[Ce(C₂O₄)₃(H₂O)₂]3- (solvent: water), distorted dodecahedral, doublet, ligand bound by 6 carboxyl O; ligand, in any protonation state: oxalate / B3LYP-D4/C-PCM with no outer waters / Ce–O(carboxy) bond length, shortest 2.475 Å / maximum Ce–O(carboxyl) bond distance 2.512 Å / shortest bond distance between cerium and an aqua ligand 2.653 Å / longest Ce–O(aqua) distance 2.665 Å